First-principles data

Within HSE, monoclinic sodium cadmium manganese chloride (NaCdMnCl5) in C2/c, No. 15 is found to have a computed smallest valence-to-conduction band separation at the same k-point of 4.64 eV.
Within HSE, monoclinic rubidium uranium bromide (Rb4UBr7) in C2/m, No. 12 is found to have a computed smallest valence-to-conduction band separation at the same k-point of 2.65 eV.
triclinic Co2Ti3Sb(PO4)6 in P1, No. 1 was studied in HSE, where its computed smallest valence-to-conduction band separation at the same k-point equals 1.59 eV and its computed E_gap with SO coupling equals 1.57 eV.
Within HSE, rhombohedral cesium americium oxide (Cs8AmO6) in R-3, No. 148 is found to have a computed smallest valence-to-conduction band separation at the same k-point of 1.75 eV.
C14H16O2Pd in C2221 was studied in HSE, where its computed smallest valence-to-conduction band separation at the same k-point equals 3.01 eV and its computed E_gap with SO coupling equals 2.99 eV.
Within HSE, tetragonal sodium copper vanadium selenide (NaCu2VSe4) in P-42m, No. 111 is found to have a computed smallest valence-to-conduction band separation at the same k-point of 1.86 eV and a computed E_gap with SO coupling of 1.63 eV.
Within HSE, orthorhombic lead magnesium manganese fluoride (PbMgMn2F8) in Cmmm, No. 65 is found to have a computed smallest valence-to-conduction band separation at the same k-point of 5.15 eV and a computed E_gap with SO coupling of 4.76 eV.
Within HSE, SrZnOS in P63mc is found to have a computed smallest valence-to-conduction band separation at the same k-point of 3.82 eV and a computed E_gap with SO coupling of 3.81 eV.
Within HSE, LaNdCl6 in P-6 (remark: 4f levels left out) is found to have a computed smallest valence-to-conduction band separation at the same k-point of 5.70 eV.
monoclinic sodium cerium magnesium selenide (Na2CeMgSe4) in P2/m, No. 10 was studied in HSE, where its computed smallest valence-to-conduction band separation at the same k-point equals 1.89 eV, its computed E_gap with SO coupling equals 1.71 eV and its computed lowest direct energy gap with spin–orbit effects equals 1.77 eV.
tetragonal lithium hexafluoroplatinate(IV) in P42/mnm, No. 136 was studied in HSE, where its computed smallest valence-to-conduction band separation at the same k-point equals 4.83 eV, its computed E_gap with SO coupling equals 4.65 eV and its computed lowest direct energy gap with spin–orbit effects equals 4.69 eV.
triclinic yttrium molybdenum oxide (YMo16O44) in P1, No. 1 was studied in r2SCAN+U, where its computed smallest valence-to-conduction band separation at the same k-point equals 0.96 eV.
NaInS2 in R-3m was studied in GW (G0W0 from r2SCAN), where its computed smallest valence-to-conduction band separation at the same k-point equals 3.52 eV, its quasi-particle pole strength at the valence band top equals 0.76, its quasiparticle renormalization factor Z at the CBM equals 0.81, its computed E_gap with SO coupling equals 3.29 eV and its computed lowest direct energy gap with spin–orbit effects equals 3.50 eV. Experiment gives it a band gap of 2.3 eV.
monoclinic sodium titanium vanadium oxide (NaTiVO5) in C2/c, No. 15 was studied in HSE, where its computed smallest valence-to-conduction band separation at the same k-point equals 3.85 eV and its computed E_gap with SO coupling equals 3.85 eV.
Within HSE, monoclinic cadmium gallium telluride (Cd3Ga2Te6) in C2, No. 5 is found to have a computed smallest valence-to-conduction band separation at the same k-point of 1.54 eV, a computed E_gap with SO coupling of 1.26 eV and a computed lowest direct energy gap with spin–orbit effects of 1.26 eV.
Within r2SCAN+U, monoclinic lithium copper fluoride (LiCuF3) in Cc, No. 9 is found to have a computed smallest valence-to-conduction band separation at the same k-point of 2.97 eV.